First-principles data

* F on O's site in amorphous In-Ga oxide (In:Ga = 1:1), at an O site originally bonded to Ga at 2.02 Å, In at 2.09 Å, In at 2.17 Å, In at 2.33 Å: DFT-r2SCAN (remark: a learned potential made the glass; not checked against measurements; one site in one model) O vacancy filling energy relative to ½F$_2$ (q = 0 empty, q = +1 filled, E$_F$ at the CBM, negative if exothermic) -4.04 eV, O vacancy filling energy relative to ½F$_2$ (q = +2 empty, q = +1 filled, E$_F$ at the CBM, negative if exothermic) -5.12 eV
* F_O defect in a-In-Ga-Zn-O with a cation ratio of In:Ga:Zn = 1:2:1, O site, pre-defect nearest-neighbor distances 1.84 Å (Ga), 1.93 Å (Ga), 2.10 Å (In), 2.30 Å (Zn): HSE06 (relaxed in HSE06) (remark: a learned potential made the glass; not checked against measurements; one site in one model) O vacancy filling energy relative to ½F$_2$ (q = 0 empty, q = +1 filled, E$_F$ at the CBM, negative if exothermic) -3.56 eV, O vacancy filling energy relative to ½F$_2$ (q = +2 empty, q = +1 filled, E$_F$ at the CBM, negative if exothermic) -4.36 eV
* F on O's site in amorphous InGaZnO4, at an O site originally bonded to Ga at 2.02 Å, In at 2.11 Å, In at 2.16 Å, In at 2.29 Å: DD-PBE0 (remark: a learned potential made the glass; not checked against measurements; one site in one model) O vacancy filling energy relative to ½F$_2$ (q = 0 empty, q = +1 filled, E$_F$ at the CBM, negative if exothermic) -4.38 eV, O vacancy filling energy relative to ½F$_2$ (q = +2 empty, q = +1 filled, E$_F$ at the CBM, negative if exothermic) -4.49 eV
* N on O's site in amorphous In-Ga-Zn oxide (In:Ga:Zn = 4:2:3), at an O site originally bonded to Ga at 1.80 Å, Zn at 1.89 Å, In at 2.14 Å: HISS (remark: a learned potential made the glass; not checked against measurements, and a related check on crystals missed; one site in one model) O vacancy filling energy relative to ½N$_2$ (q = 0 empty, q = -1 filled, E$_F$ at the CBM, negative if exothermic) -0.26 eV, O vacancy filling energy relative to ½N$_2$ (q = +2 empty, q = -1 filled, E$_F$ at the CBM, negative if exothermic) -1.18 eV
* N on O's site in amorphous In-Zn oxide (In:Zn = 1:2), at an O site originally bonded to Zn at 1.93 Å, Zn at 2.07 Å, Zn at 2.07 Å, Zn at 2.15 Å, Zn at 2.16 Å: DFT-HSE06 (remark: a learned potential made the glass; not checked against measurements, and a related check on crystals missed; one site in one model) O vacancy filling energy relative to ½N$_2$ (q = 0 empty, q = -1 filled, E$_F$ at the CBM, negative if exothermic) 0.34 eV, O vacancy filling energy relative to ½N$_2$ (q = +2 empty, q = -1 filled, E$_F$ at the CBM, negative if exothermic) 1.77 eV
* F_O defect in a-In-Ga-Zn-O with a cation ratio of In:Ga:Zn = 2:1:1, O site, original bond lengths 1.94 Å (Zn) and 2.12, 2.14, 2.19 Å (In): HISS (remark: a learned potential made the glass; not checked against measurements; one site in one model) O vacancy filling energy relative to ½F$_2$ (q = 0 empty, q = +1 filled, E$_F$ at the CBM, negative if exothermic) -4.34 eV, O vacancy filling energy relative to ½F$_2$ (q = +2 empty, q = +1 filled, E$_F$ at the CBM, negative if exothermic) -5.30 eV
* N-doped amorphous In-Ga-O (one N_O, In:Ga = 1:2), at an O site with original Ga–O bond lengths of 1.86, 1.87 and 2.06 Å: HSE06 (relaxed in HSE06) (remark: a learned potential made the glass; not checked against measurements, and a related check on crystals missed; one site in one model) O vacancy filling energy relative to ½N$_2$ (q = 0 empty, q = -1 filled, E$_F$ at the CBM, negative if exothermic) -0.19 eV, O vacancy filling energy relative to ½N$_2$ (q = +2 empty, q = -1 filled, E$_F$ at the CBM, negative if exothermic) 0.07 eV
* F-doped amorphous Ga-Zn-O (one F_O, Ga:Zn = 5:1), at an O site with original Ga–O bond lengths of 1.83, 1.86 and 1.93 Å: DFT-r2SCAN (remark: a learned potential made the glass; not checked against measurements; one site in one model) O vacancy filling energy relative to ½F$_2$ (q = 0 empty, q = +1 filled, E$_F$ at the CBM, negative if exothermic) -3.83 eV, O vacancy filling energy relative to ½F$_2$ (q = +2 empty, q = +1 filled, E$_F$ at the CBM, negative if exothermic) -5.55 eV
* Cl_O defect in a-In-Ga-Zn-O with a cation ratio of In:Ga:Zn = 10:1:1, O site originally coordinated by Ga (1.84 Å) and two In (2.04 and 2.14 Å): DFT-r2SCAN (remark: a learned potential made the glass; not checked against measurements; one site in one model; includes a lasting rearrangement of the glass) O vacancy filling energy relative to ½Cl$_2$ (q = 0 empty, q = +1 filled, E$_F$ at the CBM, negative if exothermic) -2.24 eV, O vacancy filling energy relative to ½Cl$_2$ (q = +2 empty, q = +1 filled, E$_F$ at the CBM, negative if exothermic) -1.84 eV
* N on O's site in amorphous In-Ga-Zn oxide (In:Ga:Zn = 4:1:1), at an O site originally bonded to In at 2.07 Å, In at 2.10 Å, In at 2.23 Å: DFT-HSE06 (remark: a learned potential made the glass; not checked against measurements, and a related check on crystals missed; one site in one model) O vacancy filling energy relative to ½N$_2$ (q = 0 empty, q = -1 filled, E$_F$ at the CBM, negative if exothermic) 1.38 eV, O vacancy filling energy relative to ½N$_2$ (q = +2 empty, q = -1 filled, E$_F$ at the CBM, negative if exothermic) 1.91 eV
* Cl_O defect in a-In-Ga-Zn-O with a cation ratio of In:Ga:Zn = 2:1:2, O site, original bond lengths 1.82 Å (Ga) and 2.17, 2.27, 2.31 Å (In): HISS (remark: a learned potential made the glass; not checked against measurements; one site in one model) O vacancy filling energy relative to ½Cl$_2$ (q = 0 empty, q = +1 filled, E$_F$ at the CBM, negative if exothermic) -1.37 eV, O vacancy filling energy relative to ½Cl$_2$ (q = +2 empty, q = +1 filled, E$_F$ at the CBM, negative if exothermic) -1.96 eV
* N on O's site in amorphous In-Ga-Zn oxide (In:Ga:Zn = 1:1:2), at an O site originally bonded to Zn at 1.92 Å, Zn at 1.95 Å, In at 2.11 Å: DD-PBE0 (remark: a learned potential made the glass; not checked against measurements, and a related check on crystals missed; one site in one model) O vacancy filling energy relative to ½N$_2$ (q = 0 empty, q = -1 filled, E$_F$ at the CBM, negative if exothermic) 0.38 eV, O vacancy filling energy relative to ½N$_2$ (q = +2 empty, q = -1 filled, E$_F$ at the CBM, negative if exothermic) -0.67 eV
* N on O's site in amorphous In-Zn oxide (In:Zn = 2:1), at an O site originally bonded to In at 2.05 Å, In at 2.11 Å, In at 2.13 Å: DD-PBE0 (remark: a learned potential made the glass; not checked against measurements, and a related check on crystals missed; one site in one model) O vacancy filling energy relative to ½N$_2$ (q = 0 empty, q = -1 filled, E$_F$ at the CBM, negative if exothermic) 0.70 eV, O vacancy filling energy relative to ½N$_2$ (q = +2 empty, q = -1 filled, E$_F$ at the CBM, negative if exothermic) 0.45 eV
* F-doped amorphous Ga-Zn-O (one F_O, Ga:Zn = 2:1), at an O site with original Ga–O bond lengths of 1.84, 1.86 and 1.89 Å: DFT-HSE06 (remark: a learned potential made the glass; not checked against measurements; one site in one model) O vacancy filling energy relative to ½F$_2$ (q = 0 empty, q = +1 filled, E$_F$ at the CBM, negative if exothermic) -3.80 eV, O vacancy filling energy relative to ½F$_2$ (q = +2 empty, q = +1 filled, E$_F$ at the CBM, negative if exothermic) -5.03 eV
* Cl on O's site in amorphous In-Ga-Zn oxide (In:Ga:Zn = 1:4:1), at an O site originally bonded to Ga at 1.83 Å, Ga at 1.87 Å, In at 2.25 Å: DD-PBE0 (remark: a learned potential made the glass; not checked against measurements; one site in one model) O vacancy filling energy relative to ½Cl$_2$ (q = 0 empty, q = +1 filled, E$_F$ at the CBM, negative if exothermic) -1.56 eV, O vacancy filling energy relative to ½Cl$_2$ (q = +2 empty, q = +1 filled, E$_F$ at the CBM, negative if exothermic) -3.36 eV
* N-doped amorphous In-Zn-O (one N_O, In:Zn = 1:3), O site originally coordinated by four Zn atoms at 1.96, 1.96, 2.00 and 2.05 Å: DFT-r2SCAN (remark: a learned potential made the glass; not checked against measurements, and a related check on crystals missed; one site in one model) O vacancy filling energy relative to ½N$_2$ (q = 0 empty, q = -1 filled, E$_F$ at the CBM, negative if exothermic) -0.03 eV, O vacancy filling energy relative to ½N$_2$ (q = +2 empty, q = -1 filled, E$_F$ at the CBM, negative if exothermic) 0.44 eV